{"formula": "the reaction AlH(CH3)2Br* → AlH(CH3)2* + Br* on Al/Sc-terminated Al3Sc(111)", "xc": "harmonic transition-state theory on rev-vdW-DF2", "remark": "this method missed its lab check on barriers; no saddle, as the path falls straight to the products", "log10 of the forward rate constant in s⁻¹ at 200 °C": 11.9, "log10 of the forward rate constant in s⁻¹ at 300 °C": 11.8, "log10 of the forward rate constant in s⁻¹ at 400 °C": 11.8, "log10 kb (s⁻¹ per site, unit coverages) at 300 °C": 9.9}
{"formula": "reaction Cu(Me-amd)* → Cu* + Me-amd* on Al-terminated θ-CuAl2(001)", "case": "Me-amd: N,N'-dimethylacetamidinate", "xc": "harmonic transition-state theory on RPBE//rev-vdW-DF2", "remark": "no saddle, as the path falls straight to the products", "log10 of the forward rate constant in s⁻¹ at 200 °C": 5.7, "log10 of the forward rate constant in s⁻¹ at 300 °C": 6.8, "log10 of the forward rate constant in s⁻¹ at 400 °C": 7.5, "reactive sticking coefficient at 300 °C (log10)": 0.0}
{"formula": "SiBr3CH3(ads) → SiBr2CH3(ads) + Br(ads) on Si-terminated C54-phase TiSi2(111)", "xc": "harmonic transition-state theory on RPBE//rev-vdW-DF2", "remark": "the reactant is unbound in this method, so this means little", "log10 of the forward rate constant in s⁻¹ at 200 °C": 4.6, "log10 of the forward rate constant in s⁻¹ at 300 °C": 6.0, "log10 of the forward rate constant in s⁻¹ at 400 °C": 7.0}
{"formula": "the reaction Me-amd* + CH3OH* → HMe-amd* + CH3O* on Rh(111)", "case": "HMe-amd: N,N'-dimethylacetamidine, Me-amd: N,N'-dimethylacetamidinate", "xc": "harmonic transition-state theory on RPBE//rev-vdW-DF2", "log10 of the forward rate coefficient in s⁻¹ per surface site at 200 °C, for unit coverages of the reactants": 4.8, "log10 of the forward rate coefficient in s⁻¹ per surface site at 300 °C, for unit coverages of the reactants": 5.7, "log10 of the forward rate coefficient in s⁻¹ per surface site at 400 °C, for unit coverages of the reactants": 6.4, "log10 kb (s⁻¹ per site, unit coverages) at 300 °C": 11.7}
{"formula": "reaction Ru(chd)* → Ru* + chd* on Ru(10-15)", "case": "chd: 1,3-cyclohexadiene", "xc": "harmonic transition-state theory on rev-vdW-DF2", "remark": "this method missed its lab check on barriers", "log10 of the forward rate constant in s⁻¹ at 200 °C": 6.8, "log10 of the forward rate constant in s⁻¹ at 300 °C": 8.0, "log10 of the forward rate constant in s⁻¹ at 400 °C": 8.8, "log10 kb (s⁻¹ per site, unit coverages) at 300 °C": 8.0}
{"formula": "AlHI* → AlH* + I* on Al/Co-terminated CoAl(110)", "xc": "harmonic transition-state theory on r2SCAN+rVV10//rev-vdW-DF2", "remark": "the same calculation in rev-vdW-DF2 missed its lab check on barriers; the slab's lower magnetic state isn't used", "log10 of the forward rate constant in s⁻¹ at 200 °C": 5.8, "log10 of the forward rate constant in s⁻¹ at 300 °C": 6.9, "log10 of the forward rate constant in s⁻¹ at 400 °C": 7.7, "log10 kb (s⁻¹ per site, unit coverages) at 300 °C": 6.4}
{"formula": "reaction AlCpCl* → AlCl* + (Cp)* on Al-terminated Al3Ti(110)", "xc": "harmonic transition-state theory on optB88-vdW//rev-vdW-DF2", "remark": "the same calculation in rev-vdW-DF2 missed its lab check on barriers", "log10 of the forward rate constant in s⁻¹ at 200 °C": 6.9, "log10 of the forward rate constant in s⁻¹ at 300 °C": 8.0, "log10 of the forward rate constant in s⁻¹ at 400 °C": 8.7, "log10 kb (s⁻¹ per site, unit coverages) at 300 °C": 10.4}
{"formula": "elementary step cyclo[CCH2CH2CHCCHCH2CH]* + O* -> cyclo[CCCH2CH2CCHCH2CH]* + OH* on the Ir(111) surface", "xc": "harmonic transition-state theory on rev-vdW-DF2", "remark": "this method missed its lab check on barriers", "log10 of the forward rate coefficient in s⁻¹ per surface site at 200 °C, for unit coverages of the reactants": 0.5, "log10 of the forward rate coefficient in s⁻¹ per surface site at 300 °C, for unit coverages of the reactants": 2.8, "log10 of the forward rate coefficient in s⁻¹ per surface site at 400 °C, for unit coverages of the reactants": 4.4, "log10 kb (s⁻¹ per site, unit coverages) at 300 °C": 2.2}
{"formula": "cleavage of SiH2N(CH3)2* into N(CH3)2* and SiH2* on MnP-type RhSi(011) terminated by Si (axis convention b < a < c)", "xc": "harmonic transition-state theory on RPBE//rev-vdW-DF2", "log10 of the forward rate constant in s⁻¹ at 200 °C": 8.3, "log10 of the forward rate constant in s⁻¹ at 300 °C": 9.3, "log10 of the forward rate constant in s⁻¹ at 400 °C": 9.9, "log10 kb (s⁻¹ per site, unit coverages) at 300 °C": 10.1}
{"formula": "CH3CH(CH2)CH3 detachment on Al/Ni-terminated NiAl(110) (Al(CH3CH(CH2)CH3)(acac) → Al(acac) + CH3CH(CH2)CH3, all species adsorbed)", "case": "acac: acetylacetonate", "xc": "harmonic transition-state theory on rev-vdW-DF2", "remark": "this method missed its lab check on barriers", "log10 of the forward rate constant in s⁻¹ at 200 °C": 2.7, "log10 of the forward rate constant in s⁻¹ at 300 °C": 4.5, "log10 of the forward rate constant in s⁻¹ at 400 °C": 5.7, "log10 kb (s⁻¹ per site, unit coverages) at 300 °C": 10.2}
{"formula": "CH3CH2CH2C_ad → CH3CH2CHC_ad + H_ad on the (010) facet of ScSi terminated by both Sc and Si (axis lengths c < a < b)", "xc": "harmonic transition-state theory on RPBE//rev-vdW-DF2", "remark": "the program warned about an electronic state", "log10 of the forward rate constant in s⁻¹ at 200 °C": 6.6, "log10 of the forward rate constant in s⁻¹ at 300 °C": 7.8, "log10 of the forward rate constant in s⁻¹ at 400 °C": 8.6, "log10 kb (s⁻¹ per site, unit coverages) at 300 °C": 5.8}
{"formula": "the reaction CH3C(CH2)CH3* → CH3C(CH)CH3* + H* on Mo(110)", "xc": "harmonic transition-state theory on r2SCAN+rVV10//rev-vdW-DF2", "remark": "the same calculation in rev-vdW-DF2 missed its lab check on barriers", "log10 of the forward rate constant in s⁻¹ at 200 °C": 8.6, "log10 of the forward rate constant in s⁻¹ at 300 °C": 9.4, "log10 of the forward rate constant in s⁻¹ at 400 °C": 10.0, "log10 kb (s⁻¹ per site, unit coverages) at 300 °C": 4.6, "reactive sticking coefficient at 300 °C (log10)": 0.0}
{"formula": "the reaction Si3H8* → SiH3SiH2* + SiH3* on Ru/Si-terminated CsCl-type RuSi(110)", "xc": "harmonic transition-state theory on RPBE//rev-vdW-DF2", "remark": "an adsorbate has partly split; the barrier may be too low, as DFT didn't follow the whole path; it probably has a faster way to split", "log10 of the forward rate constant in s⁻¹ at 200 °C": 1.8, "log10 of the forward rate constant in s⁻¹ at 300 °C": 3.9, "log10 of the forward rate constant in s⁻¹ at 400 °C": 5.3}
{"formula": "splitting of CH2CCH* into co-products CH2C* and CH* on the (0001) face of cobalt", "xc": "harmonic transition-state theory on r2SCAN+rVV10//rev-vdW-DF2", "remark": "the same calculation in rev-vdW-DF2 missed its lab check on barriers", "log10 of the forward rate constant in s⁻¹ at 200 °C": -1.0, "log10 of the forward rate constant in s⁻¹ at 300 °C": 1.5, "log10 of the forward rate constant in s⁻¹ at 400 °C": 3.2, "log10 kb (s⁻¹ per site, unit coverages) at 300 °C": 7.9}
{"formula": "reaction CNH2* → NH2* + C* on Si-terminated hexagonal MoSi2(10-11)", "xc": "harmonic transition-state theory on RPBE//rev-vdW-DF2", "log10 of the forward rate constant in s⁻¹ at 200 °C": -2.4, "log10 of the forward rate constant in s⁻¹ at 300 °C": 0.2, "log10 of the forward rate constant in s⁻¹ at 400 °C": 2.0, "log10 kb (s⁻¹ per site, unit coverages) at 300 °C": -6.4}
{"formula": "bond scission of adsorbed NHNH that gives NHN* and H* on platinum (111)", "xc": "harmonic transition-state theory on optB88-vdW//rev-vdW-DF2", "remark": "the same calculation in rev-vdW-DF2 missed its lab check on barriers", "log10 of the forward rate constant in s⁻¹ at 200 °C": 7.1, "log10 of the forward rate constant in s⁻¹ at 300 °C": 8.2, "log10 of the forward rate constant in s⁻¹ at 400 °C": 9.0, "log10 kb (s⁻¹ per site, unit coverages) at 300 °C": 4.7, "reactive sticking coefficient at 300 °C (log10)": 0.0}
{"formula": "reaction MoCp(NH)* + H* → Mo(NH)* + CpH* on Mo/N-terminated β-Mo2N(001)", "xc": "harmonic transition-state theory on r2SCAN+rVV10//rev-vdW-DF2", "remark": "the same calculation in rev-vdW-DF2 missed its lab check on barriers; the saddle is only one stage's, and another may be higher; the barrier may be too low, as DFT didn't follow the whole path; DFT didn't follow the whole path; the saddle is mainly another motion than the bond's breaking", "log10 of the forward rate coefficient in s⁻¹ per surface site at 200 °C, for unit coverages of the reactants": -14.7, "log10 of the forward rate coefficient in s⁻¹ per surface site at 300 °C, for unit coverages of the reactants": -9.8, "log10 of the forward rate coefficient in s⁻¹ per surface site at 400 °C, for unit coverages of the reactants": -6.4}
{"formula": "surface reaction NbBr5(ads) + SiH3(ads) → NbBr4(ads) + SiH3Br(ads) on Si-terminated NbSi2(10-12)", "xc": "harmonic transition-state theory on optB88-vdW//rev-vdW-DF2", "remark": "the same calculation in rev-vdW-DF2 missed its lab check on barriers; the surface itself rearranges; the barrier may be too low, as DFT didn't follow the whole path", "log10 of the forward rate coefficient in s⁻¹ per surface site at 200 °C, for unit coverages of the reactants": 2.1, "log10 of the forward rate coefficient in s⁻¹ per surface site at 300 °C, for unit coverages of the reactants": 4.0, "log10 of the forward rate coefficient in s⁻¹ per surface site at 400 °C, for unit coverages of the reactants": 5.3, "log10 kb (s⁻¹ per site, unit coverages) at 300 °C": 2.6}
{"formula": "CCCCC* dissociation to CCC* + C2* on Mo3Si(110)-Si", "xc": "harmonic transition-state theory on optB88-vdW//rev-vdW-DF2", "remark": "the same calculation in rev-vdW-DF2 missed its lab check on barriers; the barrier may be far too high, as the path may not begin at the reactant's lowest pose", "log10 of the forward rate constant in s⁻¹ at 200 °C": -1.5, "log10 of the forward rate constant in s⁻¹ at 300 °C": 1.1, "log10 of the forward rate constant in s⁻¹ at 400 °C": 3.0, "log10 kb (s⁻¹ per site, unit coverages) at 300 °C": 4.6}
{"formula": "*CH2CHCH + *O → *CHCHCH + *OH on Ni(111)", "xc": "harmonic transition-state theory on rev-vdW-DF2", "remark": "this method missed its lab check on barriers", "log10 of the forward rate coefficient in s⁻¹ per surface site at 200 °C, for unit coverages of the reactants": 1.6, "log10 of the forward rate coefficient in s⁻¹ per surface site at 300 °C, for unit coverages of the reactants": 3.6, "log10 of the forward rate coefficient in s⁻¹ per surface site at 400 °C, for unit coverages of the reactants": 5.1, "log10 kb (s⁻¹ per site, unit coverages) at 300 °C": 4.1}
{"formula": "elementary step SiHF3* + * → SiF3* + H* on tetragonal WSi2(112) with Si termination", "xc": "harmonic transition-state theory on rev-vdW-DF2", "remark": "this method missed its lab check on barriers", "log10 of the forward rate constant in s⁻¹ at 200 °C": 6.1, "log10 of the forward rate constant in s⁻¹ at 300 °C": 7.1, "log10 of the forward rate constant in s⁻¹ at 400 °C": 7.8, "log10 kb (s⁻¹ per site, unit coverages) at 300 °C": -1.6, "reactive sticking coefficient at 300 °C (log10)": -6.3}
{"formula": "the reaction cyclo[C(CH2CH3)(SiI)CHCHCHCH]* → (EtCp)* + SiI* on Si-terminated NiSi2(111)", "xc": "harmonic transition-state theory on r2SCAN+rVV10//rev-vdW-DF2", "remark": "the same calculation in rev-vdW-DF2 missed its lab check on barriers", "log10 of the forward rate constant in s⁻¹ at 200 °C": 5.0, "log10 of the forward rate constant in s⁻¹ at 300 °C": 6.6, "log10 of the forward rate constant in s⁻¹ at 400 °C": 7.7, "log10 kb (s⁻¹ per site, unit coverages) at 300 °C": 6.9}
{"formula": "Al(CH3CH(CH2)CH3)Cl* and Cl* formation from Al(CH3CH(CH2)CH3)Cl2* on the RhAl(110) surface terminated by aluminum and rhodium", "xc": "harmonic transition-state theory on RPBE//rev-vdW-DF2", "remark": "no saddle was found on the path", "log10 of the forward rate constant in s⁻¹ at 200 °C": 12.2, "log10 of the forward rate constant in s⁻¹ at 300 °C": 12.6, "log10 of the forward rate constant in s⁻¹ at 400 °C": 12.8, "log10 kb (s⁻¹ per site, unit coverages) at 300 °C": 11.4, "reactive sticking coefficient at 300 °C (log10)": -0.4}
{"formula": "Hf(NH3)* → Hf(NH2)* + H* on Hf/N-terminated HfN(100)", "xc": "harmonic transition-state theory on RPBE//rev-vdW-DF2", "remark": "the program warned about an electronic state; the barrier may be too low, as DFT didn't follow the whole path", "log10 of the forward rate constant in s⁻¹ at 200 °C": 10.1, "log10 of the forward rate constant in s⁻¹ at 300 °C": 10.5, "log10 of the forward rate constant in s⁻¹ at 400 °C": 10.7, "log10 kb (s⁻¹ per site, unit coverages) at 300 °C": -0.4}
{"formula": "the reaction CH3C(CH)NH* → CH3C(CH)N* + H* on Si-terminated CoSi2(111)", "xc": "harmonic transition-state theory on RPBE//rev-vdW-DF2", "log10 of the forward rate constant in s⁻¹ at 200 °C": 0.3, "log10 of the forward rate constant in s⁻¹ at 300 °C": 2.5, "log10 of the forward rate constant in s⁻¹ at 400 °C": 4.0, "log10 kb (s⁻¹ per site, unit coverages) at 300 °C": 5.5}
{"formula": "breakdown of H2 already adsorbed on mixed silicon/titanium-terminated Ti5Si3(0001) into 2 adsorbed hydrogen atoms", "xc": "harmonic transition-state theory on RPBE//rev-vdW-DF2", "remark": "the program warned about an electronic state; its magnetic state may differ from rev-vdW-DF2's; the saddle is mainly another motion than the bond's breaking", "log10 of the forward rate constant in s⁻¹ at 200 °C": 11.4, "log10 of the forward rate constant in s⁻¹ at 300 °C": 11.6, "log10 of the forward rate constant in s⁻¹ at 400 °C": 11.7}
{"formula": "elementary step SiCl* → Cl* + Si* on the Ni-terminated (100) surface of δ-phase Ni2Si in the b < a < c axis setting", "xc": "harmonic transition-state theory on optB88-vdW//rev-vdW-DF2", "remark": "the same calculation in rev-vdW-DF2 missed its lab check on barriers; the saddle is mainly another motion than the bond's breaking", "log10 of the forward rate constant in s⁻¹ at 200 °C": 8.6, "log10 of the forward rate constant in s⁻¹ at 300 °C": 9.2, "log10 of the forward rate constant in s⁻¹ at 400 °C": 9.7}
{"formula": "reaction cyclo[CH2CH2CH2CH2CH2]* → cyclo[CH2CH2CH2CH2CH]* + H* on Si-terminated TiSi(210) (axes b < c < a)", "xc": "harmonic transition-state theory on RPBE//rev-vdW-DF2", "remark": "the reactant is unbound in this method, so this means little", "log10 of the forward rate constant in s⁻¹ at 200 °C": -0.9, "log10 of the forward rate constant in s⁻¹ at 300 °C": 1.2, "log10 of the forward rate constant in s⁻¹ at 400 °C": 2.8}
{"formula": "elementary step Al(C2H5)Br* + * → Al(C2H5)* + Br* on Al3Ta(110) with Al termination", "xc": "harmonic transition-state theory on RPBE//rev-vdW-DF2", "remark": "the saddle has no imaginary mode on a rigid slab", "log10 of the forward rate constant in s⁻¹ at 200 °C": 9.7, "log10 of the forward rate constant in s⁻¹ at 300 °C": 10.2, "log10 of the forward rate constant in s⁻¹ at 400 °C": 10.6, "log10 kb (s⁻¹ per site, unit coverages) at 300 °C": 12.5}
{"formula": "CH2CH* → C2H2* + H* on Co/Si-terminated CoSi(100)", "xc": "harmonic transition-state theory on rev-vdW-DF2", "remark": "this method missed its lab check on barriers", "log10 of the forward rate constant in s⁻¹ at 200 °C": -1.0, "log10 of the forward rate constant in s⁻¹ at 300 °C": 1.4, "log10 of the forward rate constant in s⁻¹ at 400 °C": 3.2, "log10 kb (s⁻¹ per site, unit coverages) at 300 °C": 7.6}
{"formula": "the reaction CHCHCHCHCHCHCCH* + O* → CHCHCHCHCHCHCC* + OH* on Cu(111)", "xc": "harmonic transition-state theory on RPBE//rev-vdW-DF2", "remark": "close to its periodic image, so may depend on the cell's size", "log10 of the forward rate coefficient in s⁻¹ per surface site at 200 °C, for unit coverages of the reactants": 6.9, "log10 of the forward rate coefficient in s⁻¹ per surface site at 300 °C, for unit coverages of the reactants": 8.1, "log10 of the forward rate coefficient in s⁻¹ per surface site at 400 °C, for unit coverages of the reactants": 8.9, "log10 kb (s⁻¹ per site, unit coverages) at 300 °C": 6.1}
{"formula": "the reaction cyclo[CH2CH2CH2CH2CH]* → cyclo[CH2CH2CH2CHCH]* + H* on W(110)", "xc": "harmonic transition-state theory on rev-vdW-DF2", "remark": "this method missed its lab check on barriers", "log10 of the forward rate constant in s⁻¹ at 200 °C": 12.1, "log10 of the forward rate constant in s⁻¹ at 300 °C": 12.3, "log10 of the forward rate constant in s⁻¹ at 400 °C": 12.4, "log10 kb (s⁻¹ per site, unit coverages) at 300 °C": 5.0}